Simulation summary

The reaction Mo(CO)6 → Mo(CO)5* + CO on non-crystalline InGaZnO4 with 6.9 surface OH groups per square nanometer (1.16 nm² surface unit cell) was studied in optB88-vdW//r2SCAN+rVV10 (remark: r2SCAN+rVV10 missed its lab check on barriers; one patch of a glass that a learned potential made; the slab has a lower form), where its activation barrier (from the adsorbed state) equals 1.14 eV and its transition-state energy (relative to the separated reactants) equals 0.23 eV.

wurtzite AlN containing 33.3 at.% scandium relative to total cations (film orientation (0001), biaxial strain -3%, one Al32Sc16N48 SQS, switching path: uniform, via layered hexagonal) was studied in DFT (r2SCAN) (remark: not checked against measurements), where its switching barrier equals 476.7 meV per formula unit and its energy of the reversed state relative to the start, with the dopants left in place equals 1.5 meV per formula unit.